Calculations on CoIr2Mn13 in P4/mmm, no. 123 with DFT-r2SCAN (remark: doubtful: it relaxed to a cell whose proportions differ from the given one's by over 8%) yield an electronic DOS in a window of about ±0.4 eV centered on the Fermi energy of 0.711 states/eV per atom, a spin polarization near EF of -37.99 %, a C11 of 226.9 GPa, a C12 of -20.67 GPa, a C13 of 67.40 GPa and a C33 of 142.6 GPa. With DFT-r2SCAN, we obtain for Ag4Co3Cu5 in P3m1, no. 156 an electronic DOS in a window of about ±0.4 eV centered on the Fermi energy of 0.477 states/eV per atom, a spin polarization near EF of -42.67 % and a largest single-site spin moment (m_max) of 2.041 Bohr magnetons. Calculations on Al6TaV in P4/mmm, no. 123 with DFT-r2SCAN yield an electronic DOS in a window of about ±0.4 eV centered on the Fermi energy of 0.194 states/eV per atom. Calculations on CrMoNi12Pt2 in Cmmm, no. 65 (strained +3% in shear between [001] and [010]) with DFT-r2SCAN (remark: doubtful: the run may have ended in a false, metastable or unconverged electronic or spin state) yield an electronic DOS in a window of about ±0.4 eV centered on the Fermi energy of 1.286 states/eV per atom, a spin polarization near EF of -18.49 % and a largest single-site spin moment (m_max) of 2.694 Bohr magnetons. Calculations on Mn3Pt7 in C2/m (spins alternating (010) planes) with DFT-r2SCAN yield an electronic DOS in a window of about ±0.4 eV centered on the Fermi energy of 0.655 states/eV per atom, a largest single-site spin moment (m_max) of 4.095 Bohr magnetons and an energy difference ΔE with respect to the ferromagnetically initialised state of -64.77 meV per Mn atom. Calculations on SSn2Te3 in P-3m1, no. 164 with SOGGA yield an electronic DOS in a window of about ±0.4 eV centered on the Fermi energy of 0.513 states/eV per atom. With GAM, we obtain for AlHf2MgNi4 in P-31m, no. 162 an electronic DOS in a window of about ±0.4 eV centered on the Fermi energy of 0.683 states/eV per atom. Calculations on Ta2Co3NiSi6 in R3m (at 9 GPa) with vdW-DF-C09 yield an electronic DOS in a window of about ±0.4 eV centered on the Fermi energy of 0.344 states/eV per atom.